First-principles data

formula & symmetry & case & method & result & expt. \\
\hline
Pb$_4$S$_3$Te & Pm-3m & - & r2SCAN & volume 29.0 Å³/atom & - \\
Te(0001) slab & P3$_1$21 & film thickness 10.0 Å & PBEsol & work function 4.40 eV & Te (A8, P3121): work function = 4.73 eV (thermionic) \\